formula & space group & case & theory & remark & result \\
\hline
CrCl3 & C2/m & - & r²SCAN+U+rVV10 & without LO-TO splitting & highest-frequency Γ mode without LO–TO splitting 378 cm^-1 \\
zinc gallium tantalum nitride (Zn$_{2}$GaTaN$_{4}$) & Pmn2$_{1}$, #31 & - & DFT-r2SCAN & without LO-TO splitting & highest-frequency Γ mode without LO–TO splitting 821 cm^-1 \\
lead sulfide (PbS$_{3}$) & P2$_{1}$/m, #11 & conduction electrons & r²SCAN with spin–orbit coupling & The undoped crystal's own electrons and holes change the coefficient by 10 μV/K or more up to 10¹⁸ per cm³ at 600 K and up to 10¹⁹ at 900 K, and the second set's often at heavier doping and lower temperature too. Those values hang on the gap, and on giving electrons and holes the same relaxation time. r2SCAN usually makes a gap too narrow. HSE06 gives these bands a gap of 0.60 eV & Seebeck coefficient at 600 K and a carrier concentration of 1e+18 cm⁻³ -259 μV/K; Seebeck coefficient at 600 K and a carrier concentration of 1e+19 cm⁻³ -308 μV/K; Seebeck coefficient at 600 K and a carrier concentration of 1e+20 cm⁻³ -145 μV/K; Seebeck coefficient at 600 K and a carrier concentration of 1e+21 cm⁻³ -52 μV/K \\
Y$_{2}$P$_{4}$O$_{13}$ & C222$_{1}$, #20 & conduction electrons & HSE06 with spin–orbit coupling & - & Seebeck coefficient at 600 K and a carrier concentration of 1e+18 cm⁻³ -506 μV/K; Seebeck coefficient at 600 K and a carrier concentration of 1e+19 cm⁻³ -310 μV/K; Seebeck coefficient at 600 K and a carrier concentration of 1e+20 cm⁻³ -133 μV/K; Seebeck coefficient at 600 K and a carrier concentration of 1e+21 cm⁻³ -13 μV/K \\
cesium manganese telluride (Cs$_{2}$Mn$_{3}$Te$_{4}$) & Ibam, #72 & at 300 K & r²SCAN+rVV10 & - & intragranular κ$_{lat}$ along the a axis (grain size 100 nm) 0.94 W m⁻¹ K⁻¹; single-grain lattice thermal conductivity κ$_{l}$ (b axis, 100 nm grain) 0.85 W m⁻¹ K⁻¹; c-axis κ$_{ph}$ within one 100 nm crystallite 0.74 W m⁻¹ K⁻¹ \\
Ag2HgGeS4 & I-42m & - & DFT-r2SCAN & - & Ag phonon band center 67 cm^-1; Hg phonon band center 52 cm^-1; Ge phonon band center 201 cm^-1; S phonon band center 247 cm^-1 \\
NaBa$_{3}$SbO$_{6}$ & R$\bar{3}$c, #167 & at 600 K & DFT-r2SCAN & - & median mean free path of heat-carrying phonons 19 nm; thermal-conductivity-weighted median phonon group velocity 2.5 km/s; median heat-carrier lifetime 7.1 ps \\
K$_{2}$Pd(SO$_{4}$)$_{2}$ & P$\bar{1}$, #2 & at 300 K & DFT-r2SCAN & - & frequency below which phonons contribute 50% of κ$_{L}$ 39 cm^-1; frequency below which phonons contribute 90% of κ$_{L}$ 291 cm^-1 \\
Sr4Bi2O & I4/mmm & electrons & r²SCAN with spin–orbit coupling & The undoped crystal's own electrons and holes change the coefficient by 10 μV/K or more up to 10¹⁸ per cm³ at 900 K, and the second set's often at heavier doping and lower temperature too. Those values hang on the gap, and on giving electrons and holes the same relaxation time. r2SCAN usually makes a gap too narrow. HSE06 gives these bands a gap of 0.86 eV & Seebeck coefficient at 900 K and a carrier concentration of 1e+18 cm⁻³ -419 μV/K; Seebeck coefficient at 900 K and a carrier concentration of 1e+19 cm⁻³ -310 μV/K; Seebeck coefficient at 900 K and a carrier concentration of 1e+20 cm⁻³ -152 μV/K \\
intermetallic La$_{4}$Ni$_{2}$Rh & Fdd2, #43 & - & DFT-r2SCAN & - & a-axis plasma energy 2.0 eV; b-axis plasma energy 2.4 eV; plasma energy along the c axis 2.1 eV \\
ordered In$_{0.5}$Al$_{0.5}$BO$_{3}$ & R$\bar{3}$, #148 & positive charge carriers (holes) & r²SCAN with spin–orbit coupling & - & Seebeck coefficient at 600 K and a carrier concentration of 1e+18 cm⁻³ 863 μV/K; Seebeck coefficient at 600 K and a carrier concentration of 1e+19 cm⁻³ 664 μV/K; Seebeck coefficient at 600 K and a carrier concentration of 1e+20 cm⁻³ 466 μV/K; Seebeck coefficient at 600 K and a carrier concentration of 1e+21 cm⁻³ 270 μV/K \\
indium tin antimonide (InSnSb) & P3m1, #156 & - & PBEsol with spin–orbit coupling & - & plasma frequency ω$_{p}$ 6.3 eV; root mean square electron velocity on the Fermi surface 1.08 ×10⁶ m/s; spin-summed density of states at the Fermi energy 0.38 per eV per atom; electron–phonon coupling constant λ 0.68; transport electron-phonon coupling constant 0.65; energy below which phonons contribute 50% of the transport coupling constant λ$_{tr}$ 7.4 meV \\